Simulation summary

When rock-salt lead selenide (Fm-3m) ((001) in-plane biaxial strain of -1.6%) is calculated with PBE, the D_calc is 8.159 g cm⁻³, the mean NN distance is 3.057 Å, the shortest bond length from Se to its first coordination sphere is 3.057 Å, the d_max from Se to its first coordination shell is 3.117 Å and the strain along the (001) plane normal is 0.344 %. As measured, unstrained PbSe (NaCl type, Fm-3m) has a density of 8.274 g/cm³ (300 K).